Calculated properties

Nb2TiSiC4 (P3m1, trigonal), +1.6% uniaxial strain along [11-20] by r²SCAN+SOC => calculated bandgap energy 0.0 eV
HfZr3O (Pm-3m, cubic) by PET-OMAD-S (machine-learned potential) => polycrystalline P-wave velocity 4.670 km/s, transverse sound velocity v_t of the polycrystalline aggregate 2.351 km/s, Debye temperature from elastic wave velocities 299.3 K
Li3N (Pm-3m, cubic), +3% uniaxial strain along [001], other dimensions held by r²SCAN0 => calculated bandgap energy 2.5 eV; vs expt.: unstrained Li3N (P6/mmm): band gap = 2.2 eV (300 K)
WHfS2Se2 (R3m, rhombohedral) by r²SCAN+rVV10 (remark: without LO-TO splitting) => maximum zone-center phonon frequency (no LO-TO splitting) 394 cm⁻¹
InGaAlAs3 (Cc) by MACE-MPA-0 (machine-learned potential) (remark: without LO-TO splitting) => maximum zone-center phonon frequency (no LO-TO splitting) 331 cm⁻¹
MoSi2C3 (P6_3mc, hexagonal) by DFT (LDA) => calculated bandgap energy 0.0 eV
NaLiGa2Te4 (I-4, tetragonal) by M06-HF => calculated bandgap energy 7.0 eV
Mg4CuGa (I422, tetragonal), +1.5% biaxial strain in the (100) plane by DFT (r2SCAN) (remark: doubtful) => strain energy E_s 1.172 meV per atom
WNi (Pmma, orthorhombic) by HSEsol+SOC => mean atomic volume 13 Å^3/atom
Na2CaHfTe4 (P2/m), -1.6% biaxial strain in the (001) plane by DFT (r2SCAN) => strain energy E_s 3.576 meV per atom, ⟨σ_∥⟩ (tension positive) -1.194 GPa
Ge2SSe3 (Cm), -2.4% biaxial strain in the (001) plane by GW (G₀W₀@r²SCAN) => calculated bandgap energy 2.6 eV
BaSiF6 (Fm-3m) by rSCAN (remark: doubtful: it includes the strain energy of another functional's geometry) => ΔE_f -3.7 eV per atom; vs expt.: BaSiF6 (R-3m): formation enthalpy = -2894 kJ/mol (298 K)
CdPb2S3 (Immm, orthorhombic), -1.6% biaxial strain in the (001) plane by hybrid DFT (HSE06) => calculated direct band gap 1.654 eV
Ti2AgAl3 (Cmmm) by HISS => mean atomic volume 16 Å^3/atom
Ga2NSb (Pmc2_1, orthorhombic), -2.4% uniaxial strain along [100] by hybrid DFT (HSE06) => density of states within about 0.2 eV of the Fermi energy 0.164 states/eV per atom, strain energy E_s 3.077 meV per atom, applied uniaxial stress (σ > 0 for tension) -2.055 GPa
Rh4PtAl5 (P4/mmm, tetragonal) by N12 => calculated bandgap energy 0.0 eV
Lu2PdAg (P4/mmm, tetragonal) by r²SCAN+SOC => ΔE_f -0.6 eV per atom
Pb3Sn2S3Se2 (R3m, rhombohedral), at 2 GPa by DFT (r2SCAN) => lattice parameter a 4.190 Å, cell parameter along the c axis 51.30 Å, density ρ 7.110 g/cm^3, nearest-neighbor distance averaged over all atoms 2.932 Å, shortest bond length from Se to its first coordination sphere 2.971 Å, distance from Se to its farthest first-shell neighbor 3.037 Å
Sr2PdAgN (P4/mmm, tetragonal) by DFT (r2SCAN) => density of states within about 0.2 eV of the Fermi energy 0.488 states/eV per atom, ħω_p,ab 2.387 eV, c-axis unscreened plasma energy 4.518 eV, orientationally averaged ρλ figure of merit 21.96 10⁻¹⁶ Ω m², ab-plane ρ × λ 41.58 10⁻¹⁶ Ω m², ρ_0λ along c 11.30 10⁻¹⁶ Ω m²
CaAg3Ga2 (Cmmm, orthorhombic) by hybrid DFT (HSE06) => mean atomic volume 20 Å^3/atom
Si5C2Ge3 (R3m), at 4 GPa by DFT (r2SCAN) => lattice parameter a 3.526 Å, cell parameter along the c axis 44.48 Å, density ρ 3.978 g/cm^3, nearest-neighbor distance averaged over all atoms 2.083 Å
YAgSeTe (R-3m) by rMS-RPBEl => harmonic mean of the directional hole effective masses 0.740 m0
HfSe2IBr (C2, monoclinic) by HSE06+D3(BJ) => mean atomic volume 28 Å^3/atom
InGa2AlAs4 (P-42m, tetragonal) by DFT (r2SCAN) => softest optical mode frequency at q = 0 (negative if unstable) 66.26 cm⁻¹